Calculated properties

[r2SCAN+U] HgNi5O6 (space group R-3m): largest atomic magnetic moment = 1.67 Bohr magnetons, saturation magnetic polarisation Js = 0.00 T, FM stabilisation energy against the most favourable competing order = -84 meV per magnetic atom
[DFT-r2SCAN] CaMnTiN3 (space group C2/m): enthalpy of formation = -1.28 eV atom⁻¹
[DFT-r2SCAN] Sc6Mn3Ni6RuGa2(310) (space group C2/m): surface energy σ = 1.83 J m-2
[DFT-r2SCAN] FeGa2Al (space group P-42_1m): ρ_calc = 5.98 g/cc, energy above the convex hull of competing phases = -5 meV/atom, E_coh per atom = 3.63 eV atom⁻¹
[r2SCAN+rVV10] Ti2VTeSe4 (space group P-1): V/N = 21.5 Å^3/atom
[DFT-r2SCAN] TiCr2Ir3 (space group Cmcm): enthalpy of formation = -0.50 eV atom⁻¹
[DFT-r2SCAN] CoNi3Si8 (space group Pm-3m): ρ_calc = 4.98 g/cc, energy above the convex hull of competing phases = -18 meV/atom, E_coh per atom = 5.07 eV atom⁻¹, density of states at the Fermi level = 0.14 per eV per atom
[DFT-r2SCAN] Ag2ZnO4 (space group Fd-3m): ρ_calc = 6.62 g/cc, E_coh per atom = 3.00 eV atom⁻¹, density of states at the Fermi level = 0.184 per eV per atom
[r2SCAN+U] rutile MoO2: bulk modulus B0 = 245 GPa
[DFT-r2SCAN] B2 FeRh(110): work function = 4.78 eV
[DFT-r2SCAN] Ni2Pd16B3 (space group C2/m): V/N = 13.7 Å^3/atom
[DFT-r2SCAN] Mn2Co4SiAs (space group P4/mmm): ρ_calc = 8.24 g/cc, energy above the convex hull of competing phases = 23 meV/atom, E_coh per atom = 4.46 eV atom⁻¹, density of states at the Fermi level = 0.22 per eV per atom